When tetragonal TiAgCo$_{2}$ in P4/mmm, #123 is calculated with DFT (PBEsol), the net magnetization is 0.20 μ_B/atom.
When orthorhombic TiVCr$_{2}$N$_{4}$ in Pmmm, #47 is calculated with DFT (PBEsol) (remark: doubtful), the net magnetization is 0.51 μ_B/atom.
We ran DFT (PBEsol) on cubic NiIn$_{2}$O$_{4}$ in Fd$\bar{3}$m, #227 (antiferromagnetic order between adjacent (001) planes) and found that its net magnetization is 0.00 μ_B/atom.
We ran DFT (PBEsol) on orthorhombic Fe$_{13}$Ni in Amm2, #38 (+1.5% (100) biaxial strain, out-of-plane dimension fixed) (remark: doubtful) and found that its net magnetization is 0.11 μ_B/atom.
We ran hybrid DFT (HSE06) on tetragonal americium(III) oxychloride in P4/nmm, #129 (+0.75% axial strain in the [110] direction) and found that its net magnetization is 2.00 μ_B/atom.
We ran AM05+U on cubic strontium nickelate (remark: doubtful) and found that its net magnetization is 0.00 μ_B/atom.
We ran MS-B86bl on cubic TiFe$_{4}$In in F$\bar{4}$3m, #216 (remark: doubtful) and found that its net magnetization is 1.16 μ_B/atom.
We ran BLYP+SOC on Ta2WFe in P4/mmm (spins ferromagnetic) and found that its net magnetization is 0.13 μ_B/atom.
When triclinic MnPd$_{4}$Ag in P$\bar{1}$, #2 is calculated with DFT (PBEsol), the net magnetization is 0.00 μ_B/atom.
We ran DFT (r2SCAN) on tetragonal V$_{6}$IrCo in I4/mmm, #139 and found that its net magnetization is 0.18 μ_B/atom.
We ran DFT (r2SCAN) on orthorhombic Hf$_{2}$FeSi in Cmcm, #63 and found that its net magnetization is 0.14 μ_B/atom.
When RuAgF6 in R-3 (+2.4% uniaxial strain along [0001]) is calculated with DFT (r2SCAN), the net magnetization is 0.38 μ_B/atom.
We ran BEEF-vdW on GdAu2Ge2 in I4/mmm and found that its net magnetization is 1.38 μ_B/atom.
When CrN in I4/mmm (-2% biaxial strain in the (110) plane) is calculated with DFT (r2SCAN), the net magnetization is 0.00 μ_B/atom.
Measurements on NpFe2 (Fd-3m) find a saturation moment per atom of 0.867 μB (cubic Laves phase (MgCu2 type), magnetization). We ran DFT (r2SCAN) on cubic NpFe$_{2}$ in Fd$\bar{3}$m, #227 (remark: doubtful: the run may have ended in a false, metastable or unconverged electronic or spin state) and found that its net magnetization is 2.07 μ_B/atom.
When tetragonal MnFeCo$_{4}$Ga$_{2}$ in P4/mmm, #123 is calculated with PBEsol+SOC, the net magnetization is 1.14 μ_B/atom.